Simulation summary

We ran r2SCAN on ZnSnSb2 [I-42d] (+1.5% uniaxial strain along [100]) and found that its energy relative to the unstrained cell is 1.075 meV/atom and its uniaxial stress, positive in tension is 0.741 GPa.
We ran PBEsol on CdHgSeTe [Pmm2] (+3% biaxial strain in the (010) plane, other dimensions held) and found that its energy relative to the unstrained cell is 16.21 meV/atom and its mean in-plane stress, positive in tension is 2.685 GPa.